DFT results

HISS predicts that orthorhombic RuB2 ((100) in-plane biaxial strain of -0.5%) (remark: without LO-TO splitting) has a highest optical phonon frequency at Γ of 880 cm^-1.

HSE predicts that Ba3Au2Cd2As4 (space group P-3m1) (remark: without LO-TO splitting) has a highest optical phonon frequency at Γ of 169 cm^-1.